Calculated properties

Formula & Symmetry & Case & Method & Remark & Result \\
\hline
amorphous indium gallium zinc oxide with an atomic ratio of In:Ga:Zn = 1:1:2 & - & O atom (neighbours Zn at 1.92 Å (which has 4 O), Zn at 1.96 Å (3 O), Zn at 1.98 Å (3 O), In at 2.20 Å (5 O); 2.82 Å from the defect) at an O vacancy holding two H (charge 0; as two H on metals; the missing O was bonded to 1 Ga and 2 Zn; nearest metals Ga at 1.9 Å, Zn at 1.9 Å, Zn at 2.1 Å, Zn at 3.1 Å and Ga at 3.3 Å) & r²SCAN ΔSCF & not checked against measurements; a learned potential made the glass & core-level O 1s binding-energy shift (relative to its element's mean in the defect-free film) 0.16 eV \\
chlorine-doped α-Ga$_{2}$O$_{3}$ (R-3c), 4.17% O-site substitution, 2.6×10²¹ cm⁻³ & - & periodically doped with neutral impurities, r2SCAN cell parameters from before doping, excluding SOC & DFT (r2SCAN) & the same calculation in HSE06 missed its lab check & optical effective mass (undoped host with as many electrons in rigid bands) 0.538 m_e; unscreened plasma energy (undoped host with as many electrons in rigid bands) 2.58 eV \\
β-Ga$_{2}$O$_{3}$(010), hydroxylated, terminal OH 5.8 nm⁻², bridging OH 5.8 nm⁻² & - & reaction O-H* + AlCl3 → O-AlCl2* + HCl (first ligand exchange), cell cross-section 1.37 nm² parallel to the surface & HSE06-D3(BJ)//r²SCAN+rVV10 & r2SCAN+rVV10 missed its lab check on barriers; a lower path may exist; the path ends above the lowest product, and the step's own rise may be far lower; the saddle may be that of another motion & overall barrier (largest rise from any state to a later one, desorption included) 1.55 eV \\
a-GaZnO (Ga:Zn = 5:1) & - & O atom (neighbours Ga at 1.87 Å (which has 4 O), Ga at 1.95 Å (5 O), Ga at 2.00 Å (4 O); 1.79 Å from the defect) at an O vacancy with one H 2.9 Å away (charge 0; as H on metal; the missing O was bonded to 3 Ga; the metals nearest to the vacant site are Ga at 1.7 Å, Ga at 1.8 Å, Ga at 2.2 Å, Ga at 3.4 Å and Ga at 3.4 Å) & LAK on r²SCAN geometries & a learned potential made the glass; this form is never the stable one in HSE06 & net s spin on the atom (in its PAW sphere) 0.008 electrons; net p spin on the atom (in its PAW sphere) 0.068 electrons \\
hydroxyl-covered monoclinic HfO$_{2}$(001) with a bridging OH density of 7.6 × 10¹⁴ cm⁻² & - & Mo atom (in MoO2; bonded to 2 O, and to 3 O of the surface) of the adsorbed product of the step O-H* + O-MoO2Cl* → (O)2MoO2* + HCl (earlier: MoO2Cl2 binds at O-H and loses Cl as HCl), at a coverage of 0.95/nm² & r²SCAN ΔSCF on r²SCAN+rVV10 geometries & its lab check passed, but had no case like this; its calibration, in a metal, may not carry over; the product may have lower forms; less sure, as electrons probably drifted into a level that the hole pulls down; functionals disagree widely; less sure for a transition metal in a compound & core-level Mo 3d5/2 binding energy (from the vacuum level of the adsorbate-free surface, calibrated to one measured line) 237.46 eV \\
TaN & Fm-3m, #225 & isolated 0.64 nm thick (111) slab, 5 atomic planes, both outermost planes Ta, [10-1] transport at 300 K, from projections onto atom-centered spheres & DFT (r2SCAN) & - & share of the ballistic conductance (layer 1 from the top, Ta) 26.7 %; share of the ballistic conductance (layer 2 from the top, N) 7.6 %; share of the ballistic conductance (layer 3 from the top, Ta) 31.3 % \\
amorphous SiO2 with 4.1 F per nm² & - & etch step (*O)3SiF + HCl(g) → (*O)2SiClF + *OH (HCl breaking the Si-O back bond), at the Si that starts bonded to F at 1.56, O at 1.61, O at 1.62 and O at 1.64 Å, whose 1.64 Å bond breaks, 1.45 nm² cell & r²SCAN+rVV10 & one patch of a glass that a learned potential made; one site of one small amorphous model; the surface is metastable, as it has a lower form & change in the cell's outward dipole (at the transition state, from the surface before the step) -0.31 e Å; change in the cell's outward dipole (with the products adsorbed, from the surface before the step) 0.01 e Å \\
rs-GaN with 4.17 cation% Mg and 2.08 cation% Ta & - & fully relaxed, single Ga$_{45}$Mg$_{2}$TaN$_{48}$ SQS & r²SCAN+rVV10 & - & effective coordination number of N 5.9; mean bond length of N 2.108 Å \\
the aqueous cleavage of the Si-O bond of Si(CH3)(OH)2-OSiH3 (a cluster model of a low-k organosilicate) by water (helped by F⁻) & - & 3 further explicit waters, etchant at 1 mol/L, associative path & r²SCAN-D4/SMD//B3LYP-D4 & this method missed its lab check; the change with temperature is unreliable & log10 of the Eyring rate per bond in s⁻¹ (80 °C, 1 mol/L of etchant) -0.5 \\
alpha-As$_{2}$Te$_{3}$ & C2/m, #12 & $\mathrm{Co_{As}}$, Wyckoff position 4i, 6-fold coordinated by Te, average bond length 2.88 Å & hybrid DFT (HSE06) & spin-orbit coupling matters here, and is left out; less sure for a partly filled d or f shell; this method missed its lab check & transition level above valence band (0/-1) 0.17 eV; transition level below conduction band (0/-1) 0.56 eV \\
interstitial H in amorphous In-Si oxide (In:Si = 14:1) & - & - & hybrid DFT (HSE06) & a learned potential made the glass; not checked against measurements; in r2SCAN it would probably ionise first at some sites & standard deviation over sites of the lowest single-hop barrier (charge -1, H moves among the metals) 0.29 eV \\
heavily carbon-doped BP (F-43m, 1.3×10²¹ dopant atoms/cm³ on 3.12% of the boron sites) & - & periodically doped with neutral impurities, r2SCAN cell parameters from before doping, excluding SOC & HSE06 on r²SCAN geometries & this method missed its lab check & theoretical change in the band gap (undoped host with as many electrons in jellium) -0.033 eV; optical effective mass (undoped host with as many electrons in jellium) 0.407 m_e; unscreened plasma energy (undoped host with as many electrons in jellium) 2.13 eV \\
C & Fd-3m & W on C's site, charge +2, W relaxed off the site, no free-carrier scattering & HSE06 (partly with r²SCAN force constants) + T-matrix and Boltzmann transport & the same calculation in r2SCAN missed its lab check on dopants that give free carriers; from a small supercell, whose images affect the defect strongly & lattice thermal conductivity at 300 K (1e17 defects/cm³) 2550 W/(m K); lattice thermal conductivity at 300 K (1e18 defects/cm³) 2260 W/(m K); lattice thermal conductivity at 300 K (1e19 defects/cm³) 1300 W/(m K); lattice thermal conductivity at 300 K (1e20 defects/cm³) 353 W/(m K) \\
CuAl$_{2}$ & I4/mcm, #140 & isolated 1.1 nm thick (100) slab, 11-layer slab, Al-terminated on both sides, outermost Al–Al interlayer spacing 1.09 Å before relaxation, ordered N adlayer on the top surface at 3.5 atoms/nm², transport along [010] at 300 K & DFT (r2SCAN) & not checked against measurements; partly reconstructed from the ideal cut & ballistic conductance per width (Fermi level shifted by -0.2 eV) 8.19 G₀/nm; ballistic conductance per width (Fermi level shifted by -0.1 eV) 8.87 G₀/nm; ballistic conductance per width (Fermi level shifted by +0.1 eV) 7.75 G₀/nm; ballistic conductance per width (Fermi level shifted by +0.2 eV) 7.75 G₀/nm \\
clean GaN(11-20) & - & neutral Sc atom on Ga's site, 1.14 nm² cell & r²SCAN+rVV10 & - & Bader charge of the Sc atom (in the top atomic layer) 1.88 e; Bader charge of the Sc atom (in the second atomic layer) 1.90 e; Bader charge of the Sc atom (in the third atomic layer) 1.90 e; Bader charge of the Sc atom (in the fourth atomic layer) 1.90 e; Bader charge of the Sc atom (in the fifth atomic layer) 1.90 e \\
wurtzite AlN & - & $\mathrm{S_{N}}$–$\mathrm{Ti_{Al}}$ center, charge 0, spin 1, about C3v symmetry, nucleus: Al with 3 N at 1.85 to 1.87 Å and 1 S at 2.20 Å, 3.76 Å from the atom with the most spin, mean of 3 alike & PBEsol on HSE06 geometries & - & quadrupole coupling eQVzz/h of ²⁷Al 9.12 MHz; net spin on the atom (in its Voronoi cell) 0.018 electrons \\